DFT results

r²SCAN gives substitutional Sc on the Ca site in 6R-CaSi₂ (1 of 8 replaced) an energy of substitution of 0.37 eV.
HISS predicts that NbIr (space group Pmma) has a near-Fermi-level density of states (DOS, window half-width ≈ 0.4 eV) of 0.659 states/eV per atom.
rVV10 gives NaAgTeI₆ (space group R3) a K_0 of 18 GPa.
r²SCAN+rVV10+SOC predicts that Cs₃Rb₂I₅ (space group C2/m) has a calculated band-gap energy of 3.99 eV.
r²SCAN+rVV10 predicts that a two-dimensional (2D) nanosheet of TiMn₂S₆ (space group C2/m) (1 layer thick) has a CBM depth below vacuum of 5.61 eV.
LDA gives the MgLaPd₂Al(1 0 0) surface (space group P4/nmm) (12.8-Å-thick slab) a work function of 3.71 eV.
GGA-PBEsol predicts that the (110) surface of Co2GaAl (space group Fm-3m) (6.0 Å film) has a calculated band-gap energy of 0.00 eV.
r²SCAN+SOC gives V₄AuC₃ (space group P6₃/mmc) (remark: doubtful: it includes the strain energy of another functional's geometry) a ΔH_f of -0.56 eV/atom.
GGA-PBEsol gives the PtCuAl₃(112̄0) surface (space group P3m1) (6.3-Å-thick slab) a work function of 4.65 eV.
r²SCAN gives the TaNb₂Ge₂(1 0 0) surface (space group P4/mbm) (3.4-Å-thick slab) a surface energy γ of 2.42 J m⁻².
r²SCAN gives CdZnHg₂Se₃Te (space group Cm) a K_0 of 50 GPa.
HSE06 predicts that the CaLa₂Ir(112̄0) surface (space group R3̄m) (4.1-Å-thick slab) has a work function of 2.76 eV.
N12-SX predicts that the Na₂CdSTe(112̄0) surface (space group P3m1) (11.4-Å-thick slab) has a calculated band-gap energy of 2.53 eV.
TPSS predicts that the GaAl₄P₄As(0 1 0) surface (space group Imm2) (9.7-Å-thick slab) (remark: doubtful: it includes the strain energy of another functional's geometry) has a surface energy γ of 0.89 J m⁻².
r²SCAN+SOC predicts that the HfRu₂Si₂(1 0 0) surface (space group I4/mmm) (8.1-Å-thick slab) has a near-Fermi-level density of states (DOS, window half-width ≈ 0.2 eV) of 0.506 states/eV per atom.
OFR2 gives the (010) surface of LaFe2C2 (space group Fddd) (8.5 Å film) a near-Fermi-level density of states (DOS, window half-width ≈ 0.2 eV) of 0.515 states/eV per atom.